Compound	Symmetry	Case	Method	Minimum H-C distance [angstrom]	Separation of the hydrogen atom from the closest ideal H-neighboring carbon lattice site [angstrom]	Jump length of H [angstrom]
Ti₂AlC	P6₃/mmc, No. 194	Hᵢ migration, highest saddle point along the three-dimensional migration path, H with 1 C in its first coordination shell	DFT-r2SCAN	1.12	1.04	1.51